Calculated properties

(110) ZnMn2V surface (space group P4/mmm, no. 123), slab thickness = 8.2 Å | r²SCAN (remark: doubtful) | magnetic moment 1.16 μB/atom